Computed values

C in Fd-3m, Se on C's site by G0W0@r2SCAN + r2SCAN relaxation energies (remark: the host's gap may be too narrow; not converged with the cell's size; not checked against measurements) -> transition level ε(+1/0) measured from the VBM 4.21 eV, transition level ε(0/−1) measured from the VBM 5.39 eV
quartz (SiO2) in P3_221, No. 154, Ge on the Si site (Ge_Si), M_tot = 0 μ_B at q = 0, M_tot = 1 μ_B at q = -1 by DFT (r2SCAN) (remark: the same atoms are lower as another defect; one vibration describes it poorly; from an extrapolated curve; such values missed their lab check) -> SHR in charge state -1, from the geometry of charge state 0 76
HfO2:Ce in the polar orthorhombic phase at 12.5% cation substitution, the dopants filling adjacent (010) cation planes in turn, fully relaxed Hf28Ce4O64 supercell, single-domain, x_1 along the long axis and x_3 along P, with P referenced to fluorite by r2SCAN+rVV10 (remark: not checked against measurements) -> elastic constant C11 377 GPa, elastic constant C22 400 GPa, elastic constant C33 386 GPa, elastic constant C23 138 GPa, elastic constant C13 122 GPa, elastic constant C12 151 GPa
intermediate of the gas-phase oxidative addition Ru(dmbd)(CO)2 + H2 → RuH2(dmbd)(CO)2, singlet, with both the old and the new bonds; dmbd: 2,3-dimethylbutadiene by r2SCAN-D4//ωB97X-D3(BJ) (remark: not checked against measurements) -> relative enthalpy ΔH at 298 K (isolated reactants taken as zero) -70.3 kJ mol⁻¹
amorphous Ga2O3, H atom (neighbours Ga at 1.69 Å (which has 4 O), Ga at 1.69 Å (3 O); nearest O at 2.52 and 2.60 Å) at an O vacancy holding one H (charge 0; as H on metal; the missing O was bonded to 3 Ga; nearest metals Ga at 1.7 Å, Ga at 2.0 Å, Ga at 2.2 Å, Ga at 3.0 Å and Ga at 3.4 Å) by HSE06 on r2SCAN geometries (remark: a learned potential made the glass; this form is never the stable one in HSE06) -> integrated s spin density within the atom's PAW sphere 0.028 electrons
an O vacancy with added H near the interface of amorphous HfO2 on amorphous InGaZn4O7, 0.6 Å into the amorphous InGaZn4O7 from interface 1 by hybrid DFT (HSE06) (remark: one site in one model) -> net magnetic moment (spin only) in charge state +1 0.00 μB, nearest-neighbor distance of the H atom, to Ga, charge state +1 1.603 Å, IAO partial charge on H (charge state +1) -0.24 e
I-adsorbed Ag(111) (θ = 10.4 I/nm², initially adsorbate-free surface), 0.86 nm² slab cell by RPBE//r2SCAN+rVV10 (remark: a rebuilt layer, which a real surface needn't reach; r2SCAN+rVV10 missed its lab check on level shifts) -> φ 5.22 eV, work function shift with respect to the unmodified surface 0.96 eV
gaseous SiCl4(NHMe2)⁻, doublet, anion of: tetrachloro(dimethylamine)silicon by ωB97X-D3(BJ) -> widest Cl–Si–N angle 175 °
transition state in the aqueous cleavage of the Si-O bond of Si(CH3)2(OSi(CH3)3)-OSi(CH3)3 by acid hydrolysis with H3O⁺, 3 further explicit waters, etchant at 1 mol/L, direct path with no adduct; at this point: Si-O forms, Si-O breaks and H transfer by ωB97M-V/SMD//B3LYP-D4 (remark: the vibrations don't confirm a saddle) -> WBI of the Si–O bond to the leaving group 0.11, IAO-derived charge of the silicon center 1.66 e, q_IAO(leaving O) -0.87 e, Si-O Wiberg bond order (forming bond) 0.50
4H-SiC in P63mc, interstitial O, 4H polytype, charge -1, spin 1/2, about Cs symmetry, nucleus: C with 4 Si at 1.89 to 1.90 Å, 3.52 Å from the atom with the most spin, mean of 2 alike by r2SCAN on HSE06 geometries (remark: this charge is never the stable one; probably depends on the cell's size; in a test radical the isotropic part was over 25% off the all-electron value) -> ¹³C Fermi contact term a 39.1 MHz, ¹³C anisotropic hyperfine parameter b (A∥ = a + 2b) 0.13 MHz
gaseous Mo(OSiCl(OSiH3)2)Cl4 by ωB97X-D3(BJ) -> molecular dipole moment 2.61 D
Hf0.5Zr0.5O2 with the monoclinic P21/c structure and 6.25% cationic substitution by Ge, in-plane cell vectors of the polar phase's (111) plane scaled by -1% biaxial strain, own orientation of lowest energy, one special quasi-random Hf15Zr15Ge2O64 cell by DFT-LDA (remark: not checked against measurements; the monoclinic phase is strongly distorted) -> mean static k value at fixed strain 22.1, εr,⊥ (static, clamped), long axis ~55° and twofold axis ~55° to the film's normal, normal within its acute angle 21.1, tr(ε∞)/3 5.11, minimum principal value of the static relative permittivity tensor at fixed strain 16.3, middle principal static relative permittivity at fixed strain 21.8, maximum principal value of the clamped static dielectric tensor (constant strain) 28.3
Cu (111), bare, hydridodimethylaluminium adsorbed, in-plane cell area 0.88 nm² by transition-state theory on r2SCAN+rVV10 -> kB T² d ln k_des/dT for molecular desorption at 250 °C 1.66 eV, log10 of the prefactor of molecular desorption in s⁻¹ at 250 °C 16.7, log10 of the rate constant for non-dissociative desorption in s⁻¹ at 150 °C -3.2, log10 of the rate constant for non-dissociative desorption in s⁻¹ at 250 °C 0.7, log10 of the rate constant for non-dissociative desorption in s⁻¹ at 350 °C 3.2, log10 of the rate constant for non-dissociative desorption in s⁻¹ at 450 °C 5.0
clean (100) surface of TiN, reaction PhSH → SPh* + H* (by S-H scission, on the surface's metal atoms; PhSH = benzenethiol), in-plane cell area 1.16 nm² by r2SCAN+rVV10 (remark: not checked against measurements) -> reaction energy from the separated reactants to the adsorbed products, with the surface annealed -2.08 eV
product complex for the gas-phase ligand-exchange reaction MoO2Br2 + Si2H6 → MoH(O)2Br + SiH3SiH2Br, total electron spin 0 by PBE0-D3(BJ)//ωB97X-D3(BJ) (remark: not checked against measurements) -> relative enthalpy ΔH at 298 K (isolated reactants taken as zero) 32.1 kJ mol⁻¹
ZnCl2(PH3)⁻(g, loosely bound complex) → ZnCl(PH3)(g) + Cl⁻(g) by ωB97M-V//ωB97X-D3(BJ) (remark: not checked against measurements) -> dissociation energy at 0 K 1.85 eV
OH-terminated amorphous TiO2 (4.1 OH nm⁻²), tetrakis(dimethylamido)hafnium adsorbed on a full inhibitor layer of butylphosphonic acid (bound by BuPO3H2 + OH* → PC4H10O3* + H2O; 3.4 per nm²), in-plane cell area 1.46 nm² by rev-vdW-DF2//r2SCAN+rVV10 (remark: not checked against measurements; one patch of a glass that a learned potential made) -> energy of molecular adsorption, with negative values meaning bound -0.90 eV
VAl10 in Fd-3m by r2SCAN+rVV10//rev-vdW-DF2 -> formation enthalpy at 298 K including harmonic vibrational contributions -0.092 eV atom⁻¹
a parallel bilayer of WS2 sliding from AbA BcB to AbA CaC stacking, at -2% biaxial strain, sites lettered from the bottom, anions in capitals by rev-vdW-DF2 (remark: the same calculation in r2SCAN+rVV10 missed its lab check; sensitive to the choice of valence shells) -> domain wall (DW) width (shear type, Frenkel-Kontorova estimate) 4.55 nm
gas-phase dissociative ionization e⁻ + Cu(acac)(N2) → Cu(N2) + acac⁺ (rearranged) + 2 e⁻, acac: acetylacetonato by PBE0-D3(BJ)//ωB97X-D3(BJ) (remark: not checked against measurements; a ligand is only loosely held, with no true bond) -> thermochemical threshold Eth(0 K) 12.42 eV
diffusion of the Rh vacancy along the Σ3 (112)[1-10] symmetric tilt grain boundary in CsCl-type RhAl by DFT (PBEsol) (remark: not checked against measurements) -> segregation energy relative to the same defect in bulk RhAl (negative = favourable) -0.13 eV
K2SrIn7 in Cmcm, r2SCAN structure, axes a < b < c by r2SCAN + SOC -> product of bulk resistivity and electron mean free path for current along a, with constant mean free path 35.6 ×10⁻¹⁶ Ω m², ρλ along the b axis at constant λ 47.9 ×10⁻¹⁶ Ω m², c-axis ρ₀λ figure of merit in the constant-mean-free-path approximation 59.0 ×10⁻¹⁶ Ω m², resistivity scaling figure of merit ρλ (constant-λ approximation, from orientation-averaged σ) 45.5 ×10⁻¹⁶ Ω m²
the gas-phase reaction SeMe(OEt) → SeMe + OEt by a collision-limit estimate on ωB97M-V//PBE0-D3(BJ) (remark: not checked against measurements) -> log10(k∞,max/s⁻¹) at 200 °C -4.9, log10(k∞,max/s⁻¹) at 300 °C -0.7, log10(k∞,max/s⁻¹) at 400 °C 2.2
O vacancy in amorphous In–Ga–Zn–O with a cation ratio In:Ga:Zn of 1:3:6, number of atoms: 154, sample index: 5 by HSE06 + transition-state theory with r2SCAN prefactors (remark: a learned potential made the glass; not checked against measurements) -> Arrhenius Ea of defect diffusivity D, charge +2, 100–400 °C 1.61 eV, log10 of the Arrhenius prefactor of the diffusivity in cm²/s for charge +2 between 100 and 400 °C -1.1